DFT results

At the r2SCAN+SOC level, Fe6RhPd (No. 65) shows a magnetic anisotropy constant K of 0.60 MJ/m³, an E_MCA of 0.063 meV per magnetic atom, a μ₀H_a of 0.69 T, a magnetic hardness parameter of 0.40, a theoretical limit of the magnetic energy product (BH)_max of 819 kJ/m³ and a spin magnetization μ₀M of 2.19 T.
According to DFT (r2SCAN), Mg5RhPd4 (No. 123) has a real dielectric function ε1(633 nm) of -9.6 and an Im(ε) at 633 nm of 10.
According to r2SCAN+rVV10, InGeF5 (No. 12) has an effective mass of electrons along the crystallographic b axis of 0.57 m0, a me* at 15° from c of 0.66 m0 and a me* (15° from a*) of 1.9 m0.
According to DFT (r2SCAN), V12FeCo3 (No. 47) has a V 3d PDOS at EF (states/eV/V atom) of 0.48, a Fe 3d PDOS at EF (states/eV/Fe atom) of 0.45 and a Co 3d PDOS at EF (states/eV/Co atom) of 0.45.
At the DFT (r2SCAN) level, HoErO2S (No. 156) shows an n-type DOS effective mass of 1.1 m0, an effective DOS Nc (T = 300 K) of 2.7e+19 per cm³, a ΔE to next CB of 2.28 eV, a hole effective mass of 1.1 m0, a mdh* of 2.8 m0 and an effective density of states at the valence band edge at 300 K of 1.2e+20 per cm³.
At the DFT (r2SCAN) level, MgPd2In (P4/mmm) shows a Pd 4d electron count per atom (filled states) of 9.5, a band center ε_4d − EF of occupied Pd states of -3.23 eV, an In 5s electron count per atom (filled states) of 1.1, a band center ε_5s − EF of occupied In states of -6.54 eV, an In 5p electron count per atom (filled states) of 2.3 and a band center ε_5p − EF of occupied In states of -3.66 eV.
According to r2SCAN+SOC, BaGa2GeO6 (No. 15) has a r2SCAN gap with SOC of 3.15 eV.
At the DFT (r2SCAN) level, Cu4HfS4 (I-42m) shows a bulk elastic modulus of 80 GPa.